We ran HSE06 on tetragonal Al5Co4Ru (P4/mmm) and found that its calculated band gap is 0.00 eV.